| formula | space group | case | functional | remark | result |
|---|---|---|---|---|---|
| SiO2 on the polar planes of SiC (4H polytype, model 4) | - | Si atom (bonded to 4 C at 1.83 to 1.90 Å; 1.8 Å from the defect's centre; 1.4 Å into the 4H-SiC from the interface at the C face (000-1) of 4H-SiC) at a C dangling bond (backed by three Si) (charge 0; spin moment 1 μB; 1.0 Å into the 4H-SiC from the interface at the C face (000-1) of 4H-SiC) in a stack | HSE06 ΔSCF | atoms' shifts narrowly missed their lab check; one small model of the interface; the mean of any spin-split line; the frozen core made Si's shifts 12% too large in test molecules | Si 2p core-level shift (CLS) referenced to the average binding energy inside the 4H-SiC with the defect absent -0.15 eV |
| atomic P on the Al-terminated RuAl(100) surface | - | 1.4 P atoms/nm², most stable site | BEEF-vdW on rescaled rev-vdW-DF2 geometries | the same calculation in rev-vdW-DF2 missed its lab check on pure metals | P chemisorption energy (gas ref. PH3 − 3/2 H2, exothermic negative) -1.37 eV |
| ScAl7N8 | Cm | Cl_i defect, ordered alloy | r2SCAN | the spin is unsure; a lower state may be missing | number of unpaired spins in charge state +4 1; number of unpaired spins in charge state +1 0.0; number of unpaired spins in charge state 0 1; number of unpaired spins in charge state -1 0.0; Cl site-projected magnetic moment inside the PAW augmentation sphere, defect charge +4 0.00 μB; Cl site-projected magnetic moment inside the PAW augmentation sphere, defect charge 0 0.18 μB |
| tetragonal (P42/nmc) ZrO2 with Si on 6.25% of the cation sites and Ti on 6.25% of the cation sites | - | stress-free, one quasi-random Zr28Si2Ti2O64 cell | HSE06 | the same calculation in r2SCAN+rVV10 missed its lab check; the tetragonal cell is distorted, and is tetragonal only on average; the cell is held, and may deform if free | orientationally averaged static dielectric constant, clamped cell 33.4; minimum principal static dielectric constant (clamped, constant strain) 19.1; middle eigenvalue of the static dielectric tensor at fixed strain 37.4; maximum principal value of the clamped static dielectric tensor (constant strain) 43.7 |
| AlN(0001) with 3/4 ML NH2 and 1/4 ML NH3 on the top-layer Al atoms | - | reaction N-H* + Hf(MeCp)2Me(OMe) → N-Hf(MeCp)2Me* + MeOH (with that N pulled off the surface, so that the unit has no bond to the surface; Hf(MeCp)2Me(OMe) = methoxo(methyl)bis(methylcyclopentadienyl)hafnium), simulation cell cross-section 1.00 nm² | rev-vdW-DF2//r²SCAN+rVV10 | r2SCAN+rVV10 missed its lab check on barriers; a higher saddle may lie on the way; the polar slab has an unscreened field | energy barrier with respect to the adsorbed state 2.34 eV; apparent activation energy relative to the separated reactants 1.61 eV |
| O vacancy near an interface of the HfO2/SiO2/Si(110) stack | - | first SiO2/a-HfO2 interface (no. 2), 4.8 Å inside the HfO2, site coordination 3 Hf | HSE06 | one site in one model | total spin magnetization in charge state 0 0.00 μB; shortest Hf···Hf separation across the vacancy, charge state 0 3.22 Å |
| a-HfO2 with 6.7 F/nm² | - | reaction Hf* + F* + H2(g) → HfH* + HF(g) at a top Hf atom (originally bonded to 5 F and 1 O), 1.19 nm^2 surface supercell | ωB97M-V//r²SCAN+rVV10 | not checked against measurements; one patch of a glass that a learned potential made; the surface is metastable, as it has a lower form | reaction energy of the ligand's uptake 2.05 eV |
| amorphous Al2O3 network | - | reaction Al-O + HCl → Al-Cl + H-O of one molecule with one Al-O bond, before the molecule arrives at one representative 1.83 Å Al–O bond, attacked Al coordinated by 5 O, leaving O by 3 Al at 98° and 107° to that bond | r²SCAN+rVV10 | a learned potential made the glass | net Bader charge of the aluminum atom under attack 2.50 e; Bader charge q(O) of the leaving atom -1.67 e |
| polar orthorhombic (Pca21) ZrO2 with La on 6.25% of the cation sites, Y on 6.25% of the cation sites and compensating vacancies on 3.12% of the O sites | - | stress-free, one quasi-random Zr28La2Y2O62 cell, single domain, axis 1 the long one and 3 along the polarization as counted from fluorite | r²SCAN+rVV10 | the polar phase is strongly distorted | C33 at fixed internal atomic coordinates 415 GPa |
| rhodium aluminide | Pm-3m | N_i defect, in 1 bar NH3 + 1 bar H2, provided no compound precipitates | r2SCAN | not checked against measurements | log₁₀ ceq (dissolved N atoms per host atom, T = 100 °C) -47.3; log₁₀ ceq (dissolved N atoms per host atom, T = 400 °C) -25.4; log₁₀ ceq (dissolved N atoms per host atom, T = 800 °C) -15.1 |
| Zr in place of one Si atom 1.5 Å below the Si-terminated CoSi2(111) surface | - | - | rev-vdW-DF2 | this method missed its lab check on pure metals; the thin clean slab is slightly more stable with its upper planes slid | substitutional formation energy E_form (Zr supplied by solid zirconium, Si removed to solid silicon) 0.40 eV; seg. energy (ref. like site at depth 6.1 Å, negative favors this site) -0.06 eV |
| dissociation of adsorbed OH into adsorbed H and O on Si-terminated tetragonal MoSi2(112) | - | - | rev-vdW-DF2 | this method missed its lab check; the surface itself rearranges | activation energy from the adsorbed reactant 1.49 eV |
| the reaction CH2CCHC* → CH2CCC* + H* on Co/Si-terminated CoSi(100) | - | - | rev-vdW-DF2 | not checked against measurements | ΔE_rxn (species adsorbed separately) 0.64 eV |
| hydroxylated monoclinic ZrO2 (-111) surface with a bridging OH density of 4.5 nm⁻² | - | butanal adsorbed, simulation cell cross-section 1.33 nm² | HSE06-D3(BJ)//r²SCAN+rVV10 | not checked against measurements; includes a rearrangement of the surface | adsorption energy of the intact molecule, negative when bound -1.23 eV |
| a 4-layer stack of MoSe2 in AbA BcB CaC BcB stacking | - | sites lettered from the bottom, anions in capitals | r²SCAN+rVV10 | not checked against measurements | layer-resolved CBM weight (layer 1, numbered bottom to top) 25 %; layer-resolved CBM weight (layer 2, numbered bottom to top) 40 %; layer-resolved CBM weight (layer 3, numbered bottom to top) 25 %; layer-resolved CBM weight (layer 4, numbered bottom to top) 11 % |
| disilicon dinitride oxide | Cmc2_1 | V_N defect, most stable geometry for each charge state | HSE06 | not checked against measurements | ΔE_form at ε_vol = -1.5% (hydrostatic), q = +1, EF at VBM -112 meV; ΔE_form at ε_vol = +1.5% (hydrostatic), q = +1, EF at VBM 96 meV; formation energy at -2% (001) biaxial strain relative to the unstrained crystal, charge state +1, Fermi level at the valence band maximum -284 meV; formation energy at +2% (001) biaxial strain relative to the unstrained crystal, charge state +1, Fermi level at the valence band maximum 124 meV; change in defect formation energy at -1% strain under uniaxial stress along [100], charge state +1, Fermi level at the VBM -43 meV; change in defect formation energy at +1% strain under uniaxial stress along [100], charge state +1, Fermi level at the VBM 38 meV |